| Formula | Space group | Case | Theory | Result |
|---|---|---|---|---|
| ThMn2Si2 | #139 | - | r²SCAN | shear modulus μ 78 GPa; modulus of elasticity in tension 189 GPa |
| Mg8Hg7PbSi16As32 | #82 | - | r2SCANh | net magnetization 0.00 Bohr magnetons per atom |
| Sb4Se3S3 | Pmc21 | - | r2SCAN+rVV10 | crystallographic density Dx 5.26 g/cm³; energy relative to the most stable decomposition products 7 meV atom⁻¹; cohesive energy 3.15 eV per atom |
| Mg3Pd7As4 (100) | #12 | - | r²SCAN | vacuum work function 4.77 eV |
| Cd16ReSi15N32 | #1 | - | r²SCAN | shear modulus μ 85 GPa; modulus of elasticity in tension 221 GPa |
| Mg4Cu | C2/m | - | r²SCAN | shear modulus μ 17 GPa; modulus of elasticity in tension 45 GPa |
| Ca2CuZn2P3 | #194 | - | the study of doping limits (r2SCAN+rVV10, against HSE06's band edges) | E_CBM − E_pin for n-type doping 0.44 eV; p-type pinning level E_pin − E_VBM -0.65 eV; doping limit (lesser of n-type and p-type) -0.65 eV |
| Cd3BeTe4 | #121 | - | an optimally tuned hybrid (PBE-based, with a spin-orbit correction) | excess of the minimum direct energy gap over Eg as predicted by the optimally tuned hybrid 0.00 eV |
| NbGa3 | #139 | - | r²SCAN | shear modulus μ 98 GPa; modulus of elasticity in tension 238 GPa |
| YCo(CN)6 | #194 | - | LDA | crystallographic density Dx 1.70 g/cm³; energy relative to the most stable decomposition products 329 meV atom⁻¹ |
| epsilon-TaN | #189 | neutral N monovacancy, N-rich conditions | r²SCAN | E_form 3.81 eV |
| Zr7O8N4 | #1 | Cu in an interstitial position | r²SCAN | relaxation volume Ω_rel of an interstitial copper atom 8.2 Å^3; change in total magnetic moment of the cell on adding one Cu atom 0.00 μB |
| LuTa3O9 | #11 | - | r²SCAN | V/N 12.2 Å³/atom |
| LiCa2Cu2 | Cmmm | - | r2SCAN+rVV10 | net magnetization 0.00 Bohr magnetons per atom |
| SiSe2 | P21/c | Bi on Se's site | the study of a defect (r2SCAN+rVV10, along one configuration coordinate) | FWHM of the defect emission band at 300 K 0.27 eV; Huang–Rhys parameter S of the defect center 4.9 |
| Zn2GeSe4 | I-42m | (101) surface | r2SCAN+rVV10 | ionization potential 6.03 eV |